r2SCAN meta-GGA predicts that LiTiO(BO3) [P3c1, No. 158] has an energy of formation of -2.75 eV/atom. HSE06 hybrid DFT predicts that AgTaOCl4 [C2/m] has a computed band gap of 3.30 eV. r2SCAN+D4 predicts that Nb2CSe2 [P-3m1, No. 164] has a volume of 17.5 Å³/atom. HSE06 hybrid DFT predicts that LiLa2TaO6 [R-3, No. 148] has an energy of formation of -3.21 eV/atom.